Compound, Symmetry, System, lab value, Functional, Remark, Result
N₅NbZr₄, C2/m, -, -, PBE, -, DOS within ~0.4 eV of E_F 0.351 states/eV per atom
Nb2CN, Pmm2, -, -, AM05, -, DOS within ~0.4 eV of E_F 0.508 states/eV per atom
Si₈Ta₃Ti, C222, -, -, PBEsol, -, DOS within ~0.4 eV of E_F 0.314 states/eV per atom
fcc cadmium metal, -, -, "Cd (P63/mmc): shear modulus 24.1 GPa; Cd (hcp, P63/mmc): Young's modulus 62.6 GPa", PBE, -, DOS within ~0.4 eV of E_F 0.373 states/eV per atom; C11 59.37 GPa; C12 31.13 GPa; C44 -2.76 GPa; G_Hill 6.00 GPa; E_Hill 17.28 GPa
MoNbRu₆, P4/mmm, "neutral vacant Mo site (Va_{Mo}), under +2% of biaxial strain in the (001) plane, 32-atom cell", -, LDA, -, DOS within ~0.4 eV of E_F 1.198 states/eV per atom
FeSb₂Sc₃Y₃, Amm2, -, -, r2SCAN, -, DOS within ~0.4 eV of E_F 0.902 states/eV per atom
HfOS₃Zr, Amm2, "substitutional F impurity at the O site (F_{O}), 1 in 4", -, WC, -, DOS within ~0.4 eV of E_F 0.133 states/eV per atom
CWZr, P3m1, "substitutional Hf impurity at the Zr site (Hf_{Zr}), 1 in 9", -, PBEsol, -, DOS within ~0.4 eV of E_F 0.565 states/eV per atom
GeSi₃Sn₂, P3m1, "substitutional P impurity at the Sn site (P_{Sn}) (next to 4 Si), 25% P", -, PW91, doubtful, DOS within ~0.4 eV of E_F 0.156 states/eV per atom
Co₃Mn₃O₄S₂, C2/m, -, -, PBEsol, -, DOS within ~0.4 eV of E_F 0.796 states/eV per atom; spin polarization P close to the Fermi level -23.94 %; maximum atom-resolved spin moment 2.695 μ_B
Ta3NiSi4, Pm, -, -, PBE, -, DOS within ~0.4 eV of E_F 0.427 states/eV per atom
LiMg3Ag4, Im-3m, "neutral Ag vacancy, 32-atom cell", -, PBE, -, DOS within ~0.4 eV of E_F 0.309 states/eV per atom
As₂Ga₆InSb₅, R3m, "substitutional Se impurity at the Sb site (Se_{Sb}) (site 2 of 5), 20% Se", -, r2SCAN, -, DOS within ~0.4 eV of E_F 0.122 states/eV per atom
orthorhombic platinum silicide, Pnma, "substitutional Ag impurity at the Pt site (Ag_{Pt}), 25% Ag", -, r2SCAN, -, DOS within ~0.4 eV of E_F 0.296 states/eV per atom
O₈VW₃, Cm, -, -, PBE, -, DOS within ~0.4 eV of E_F 0.333 states/eV per atom
MoCoNi3Si7, R3m, -, -, PBEsol, doubtful: it relaxed to a cell whose proportions differ from the given one's by over 8%, DOS within ~0.4 eV of E_F 0.437 states/eV per atom
O₆ReW, P4/mmm, "neutral vacant O site (Va_{O}) (next to 1 Re and 1 W), 32-atom cell", -, PBE, -, DOS within ~0.4 eV of E_F 0.256 states/eV per atom
molybdenum mononitride (MoN), P6₃/mmc, -, -, RPBE, -, DOS within ~0.4 eV of E_F 0.444 states/eV per atom
Ge₅Sn, P3m1, -, -, LDA, -, DOS within ~0.4 eV of E_F 0.083 states/eV per atom
MoS₂Te₂Ti, P3m1, "neutral Mo on the Te site (Mo_{Te}) (next to 3 Mo), 24-atom cell", -, rev-vdW-DF2, doubtful, DOS within ~0.4 eV of E_F 0.631 states/eV per atom
Pt3Pd3GeSi2, Amm2, -, -, r2SCAN, -, DOS within ~0.4 eV of E_F 0.206 states/eV per atom
FeNi₅Pt₂, P4/mmm, "substitutional Pd impurity at the Ni site (Pd_{Ni}) (next to 8 Ni and 4 Pt), 10% Pd", -, PBEsol, -, DOS within ~0.4 eV of E_F 1.224 states/eV per atom; spin polarization P close to the Fermi level -38.73 %; total magnetization of the cell 13.14 μ_B; maximum atom-resolved spin moment 2.913 μ_B
N₂TaW, Imm2, "neutral vacant W site (Va_{W}), 32-atom cell", -, LDA, -, DOS within ~0.4 eV of E_F 0.235 states/eV per atom
BrNNa₂, P6̄m2, -, -, LDA, -, DOS within ~0.4 eV of E_F 0.324 states/eV per atom